DFT results

Task: estimate the r2SCAN+rVV10 result for the (101) face of C$_6$O$_3$N$_6$ (space group #4).
Answer: surface energy 0.2 J/m²

Task: estimate the r2SCAN result for BaLiSbS$_3$ (space group #55).
Answer: density 3.75 g/cm³, energy above competing phases -23 meV/atom and cohesive energy 3.91 eV/atom

Q: What does evGW0 give for Y$_2$BaO$_4$ (space group #62)?
A: The calculated band gap is 5.7 eV.

Task: estimate the isotropic Eliashberg theory in r2SCAN result for ZrSc$_3$N$_4$ (space group #221) (spin-orbit: if heavy).
Answer: superconducting temperature by isotropic Eliashberg theory 0.0 K

Q: What does r2SCAN give for W$_5$N$_6$ (space group #193)?
A: The formation energy is -0.5 eV per atom.

Task: estimate the r2SCAN result for Th$_3$SmN$_4$ (space group #221).
Answer: bulk modulus 181 GPa

Task: estimate the r2SCAN+rVV10 result for NbTi$_5$C$_5$ (space group #12).
Answer: frequency of ⁹³Nb's highest NQR line 1.96 MHz

Q: What does r2SCAN+U give for Co$_3$BiLi$_2$O$_8$ (space group #212) (no spin)?
A: The calculated least direct gap is 1.87 eV.

Task: estimate the DD-RSH-CAM with spin-orbit coupling result for Mg2HgZn2Se5 (space group I-4m2).
Answer: calculated band gap 2.4 eV

Q: What does r2SCAN give for In$_3$AuSr$_2$ (space group #8)?
A: The formation energy is -0.7 eV per atom.

Task: estimate the HSEsol result for AlHg$_2$AgTe$_4$ (space group #121).
Answer: formation energy -0.4 eV per atom

Task: estimate the r2SCAN, for the best-conducting or the mean polarisation result for TlZr$_3$S (space group #221) (remark: above a zero of ε1 at 1.11 eV that is too damped to count).
Answer: energy of the lowest plasmon for the best-conducting or the mean polarisation 8.62 eV

Q: What does Meep, on r2SCAN give for Al$_3$PtY$_4$ (space group #25)?
A: The wire-grid extinction ratio at 365 nm is 18.9 dB and the wire-grid transmittance at 365 nm is 65 %.

Task: estimate the r2SCAN result for β-BeO.
Answer: lattice thermal conductivity along a at 300 K by the Boltzmann equation in r2SCAN 160.73 W/(m K), lattice thermal conductivity along b at 300 K by the Boltzmann equation in r2SCAN 160.73 W/(m K), lattice thermal conductivity along c at 300 K by the Boltzmann equation in r2SCAN 296.71 W/(m K), free path beyond which half of the heat is carried at 300 K by the Boltzmann equation in r2SCAN 106.6 nm, mean lattice thermal conductivity with one isotope of each element at 300 K by the Boltzmann equation in r2SCAN 207.74 W/(m K) and share of the heat-carrying phonons' scattering that is by four-phonon collisions at 300 K by the Boltzmann equation in r2SCAN 4.3 %
Measurements on BeO (P63mc) find a thermal conductivity of 210 W/(m K) (300 K). Measurements on BeO (bromellite, P63mc) find a thermal conductivity of 370 W/(m K) (in the basal plane).

Q: What does r2SCAN give for SnTi$_3$C$_2$ MAX phase (space group #194)?
A: The formation energy is -0.9 eV per atom.

Q: What does r2SCAN give for the (11-22) face of Nb$_5$N$_6$ (space group #193)?
A: The work function is 4.0 eV.